Calculated properties

Rb3Sc2AlSb3H3 in R3 by PET-OMat-S (machine-learned potential) => atomic volume 30.8 Å³ per atom
MoPd4 in R-3m by BEEF-vdW => atomic volume 15.7 Å³ per atom
YSn in Cmcm by LDA => atomic volume 25.7 Å³ per atom
Y3GaN in Pm-3m by r2SCAN => atomic volume 21.3 Å³ per atom
InAl3P2As2 in R3m, external pressure of 4 GPa by PET-OMat-S+D3(BJ) (machine-learned potential) => atomic volume 21.7 Å³ per atom
Ca2ZnIn3 in Cm by PBEsol => atomic volume 24.7 Å³ per atom
ZrCu4Al in F-43m by r2SCAN => atomic volume 13.8 Å³ per atom
HfWNb2C4 in Pmmm by r2SCAN+SOC => atomic volume 11.3 Å³ per atom
Pt4S5Se3 in Pm by r2SCAN+D3(BJ)-ATM+SOC => atomic volume 20.1 Å³ per atom
BaIrPdO6 in P312 by MACE-MPA-0 (machine-learned potential) => atomic volume 15.8 Å³ per atom
SrMg2H6 in P-31m by HISS => atomic volume 12.9 Å³ per atom
CaTi2Pt3 in P4/mmm by PBEsol => atomic volume 17.3 Å³ per atom